Simulation summary

Q: What does r2SCAN give for a Li_Ti center in orthorhombic TiSi (space group Pnma) (remark: not checked against measurements)?
A: The solution energy of Li relative to bulk Li and bulk Ti is 2.13 eV.